hexagonal Pd$_6$Ge$_2$Sb (space group P$\bar{6}$2m), (10$\bar{1}$0) slab, film thickness 12.3 Å by r2SCAN+SOC (remark: doubtful: it includes the strain energy of another functional's geometry) => surface energy 1.34 J/m2
tetragonal CuYOSe (space group P4/nmm), (100) slab, film thickness 9.6 Å by HSE => surface energy 0.94 J/m2
ZrPt7Ge2 (space group I4/mmm), (100) surface, 8.0 Å film by r²SCAN => surface energy 1.83 J/m2
TiMo3 (space group Cmmm), (010) surface, 11.2 Å film by HSEsol (remark: doubtful: it includes the strain energy of another functional's geometry) => surface energy 3.07 J/m2
K2NbCl2Br4 (space group C2/m), (110) surface, 11.7 Å film by r²SCAN => surface energy 0.07 J/m2
Sr2Pt2Al3 (space group C2/m), (100) surface, 4.9 Å film by HSE (remark: doubtful: it includes the strain energy of another functional's geometry) => surface energy 0.92 J/m2
hexagonal AlB$_2$ (space group P6/mmm), (10$\bar{1}$1) slab, film thickness 14.2 Å by DFT-LDA (remark: doubtful: it includes the strain energy of another functional's geometry) => surface energy 1.82 J/m2
SrLa5Ag6 (space group Cmmm), (010) surface, 8.0 Å film by WC (remark: doubtful: it includes the strain energy of another functional's geometry) => surface energy 1.00 J/m2
tetragonal ZnHg$_2$Cd$_2$Se$_5$ (space group I$\bar{4}$m2), (100) slab, film thickness 4.2 Å by r²SCAN => surface energy 0.24 J/m2
InRhO3 (space group Pnma), (100) surface, 5.4 Å film by GGA-PBEsol => surface energy 1.50 J/m2
hexagonal TaTi$_5$ (space group P$\bar{6}$2m), (10$\bar{1}$0) slab, film thickness 4.3 Å by GGA-PBEsol (remark: doubtful: the cells may differ in a second way, such as a distortion that only some of them made, so their differences needn't come from the stated change) => surface energy 1.95 J/m2
NbMo3 (space group Fm-3m), (110) surface, 4.5 Å film by r²SCAN => surface energy 2.84 J/m2
tetragonal CoCu$_2$Sr$_2$O$_2$S$_2$ (space group I4/mmm), (100) slab, film thickness 3.8 Å by GGA-PBEsol => surface energy 0.80 J/m2
monoclinic Ga$_2$Ni$_4$Y$_2$Sr (space group C2/m), (001) slab, film thickness 7.8 Å by r²SCAN => surface energy 1.50 J/m2
triclinic CrCa$_2$N$_3$ (space group P$\bar{1}$), (100) slab, film thickness 14.1 Å by GGA-PBEsol => surface energy 1.11 J/m2
Mg2NiO3 (space group P-3m1), (11-20) surface, 8.9 Å film by r²SCAN => surface energy 2.37 J/m2
rhombohedral Al$_3$Pd$_4$Ti (space group R$\bar{3}$m), (11$\bar{2}$0) slab, film thickness 10.9 Å by HSE12 (remark: doubtful: it includes the strain energy of another functional's geometry) => surface energy 1.48 J/m2
Hf2VCN2 (space group P3m1), (11-20) surface, 4.7 Å film by HSE (remark: doubtful: it includes the strain energy of another functional's geometry) => surface energy 3.08 J/m2
TaWMo2 (space group Immm), (010) surface, 4.5 Å film by EAM (force field) => surface energy 2.25 J/m2
orthorhombic WNb$_{11}$ (space group Immm), (001) slab, film thickness 14.7 Å by PET-OMat-S (machine-learned potential) => surface energy 2.23 J/m2
rhombohedral InZr$_2$N (space group R$\bar{3}$m), (11$\bar{2}$0) slab, film thickness 4.9 Å by PET-MAD-S 1.6 (machine-learned potential) => surface energy 1.83 J/m2
NiAgAl3 (space group R3m), (11-20) surface, 4.2 Å film by MACE-MPA-0 (machine-learned potential) (remark: doubtful: the cells may differ in a second way, such as a distortion that only some of them made, so their differences needn't come from the stated change) => surface energy 1.08 J/m2
tetragonal CuPd$_2$Sc (space group I4/mmm), (100) slab, film thickness 10.1 Å by DFT-LDA (remark: doubtful: it includes the strain energy of another functional's geometry) => surface energy 1.97 J/m2
tetragonal AlFe$_2$W (space group P4/mmm), (110) slab, film thickness 16.1 Å by GGA-PBEsol => surface energy 2.66 J/m2